Calculated properties

crystal, space group, functional, result
SrPt(BO₃)₂, #148, DFT-r2SCAN, me* (∥ ab) 2.3 m0; electron m* (∥ c) 3.8 m0
Sc₄Ru₂RhSn, #166, DFT-r2SCAN, reflectivity at 450 nm 40 %; reflectivity at 550 nm 40 %; reflectivity at 633 nm 47 %; reflectivity at 650 nm 49 %